TaSbO5 (space group No. 26)
functional: PBEsol
mean distance from Sb to its 5 nearest neighbours: 1.956 Å